{"formula": "CuCl", "sg": "I41/amd", "case": "+1.6% uniaxial strain along [100]", "xc": "PET-MAD-S 1.6 (machine-learned potential)", "energy relative to the unstrained cell [meV/atom]": 0.351, "uniaxial stress, positive in tension [GPa]": 0.329}
{"formula": "SrPbTi2O6", "sg": "Imm2", "case": "+3% uniaxial strain along [001]", "xc": "hybrid DFT (HSE06)", "remark": "doubtful: it includes the strain energy of another functional's geometry", "energy relative to the unstrained cell [meV/atom]": 6.164}